First-principles data

We ran r2SCAN on HSE06 geometries on the P-vacancy pair (P_C–Vac_C) in 4H-silicon carbide in P6₃mc (4H polytype, charge +2, spin 1/2, on the quasi-cubic site of C and the quasi-cubic site of C, about C1 symmetry, nucleus: C with 4 Si at 1.87 to 1.90 Å, 4.96 Å from the atom with the most spin, mean of 2 alike) and found that its spin density integrated over the atom's Voronoi cell is 0.033 electrons. When Au on Hf's site in monoclinic HfO2 in P21/c (charge +2, spin 1/2, about C1 symmetry, nucleus: Au with 6 O at 1.96 to 2.07 Å, part of the defect, 2.86 Å from the atom with the most spin) is calculated with r2SCAN on HSE06 geometries, the spin density integrated over the atom's Voronoi cell is -0.002 electrons.